Nb2Ti6Si7Ge in Pmmm, at 2 GPa | DFT (PBEsol) | cell volume per atom 14.5 A^3/atom
CsRbMnHgF6 in P4_2/mmc | MACE-MPA-0+D3(BJ) (machine-learned potential) | cell volume per atom 17.8 A^3/atom
SbOH in Fddd, 9 GPa | PET-OMAD-S (machine-learned potential) (remark: doubtful: it relaxed to a cell whose proportions differ from the given one's by over 8%) | cell volume per atom 12.1 A^3/atom
RhCu in P-6m2 | DFT (PBEsol) | cell volume per atom 12.7 A^3/atom